amorphous silicon yttrium magnesium barium oxynitride (Y/(Si+Y+Mg+Ba) = 0.19, Mg/(Si+Y+Mg+Ba) = 0.18, Ba/(Si+Y+Mg+Ba) = 0.12, N/(N+O) = 0.18) was studied in r²SCAN with HSE06's shift (remark: a learned potential made the glass), where its computed Tauc band gap equals 5.00 eV and its optical constant n at 633 nm equals 1.780.
amorphous Ta60Ti40 oxide was studied in r²SCAN+rVV10 (remark: a learned potential made the glass), where its density equals 6.531 g/cm³, its Young modulus equals 110 GPa, its cation coordination number (mean) equals 5.76, its average bond distance equals 1.963 Å and its energy of formation from the elements equals -3.13 eV atom⁻¹.
Within r2SCAN, amorphous Hf₀.₅₁Si₀.₂₄Y₀.₁₉La₀.₀₆O₁.₈₇₅ (remark: a learned potential made the glass) is found to have a static relative permittivity of 15.7.
Within r²SCAN with HSE06's shift, amorphous Hf₀.₈₁Y₀.₁₉O₁.₉₁ (remark: a learned potential made the glass) is found to have a computed Tauc band gap of 5.48 eV and an optical constant n at 633 nm of 2.068.